First-principles data

a (010)-oriented monoclinic PbSiGe$_{2}$ surface (No. 8) (4.2 Å film) was studied in r²SCAN, where its ionisation energy equals 4.81 eV. A sheet of Ge2SSe was studied in LDA, where its ionisation energy equals 4.94 eV.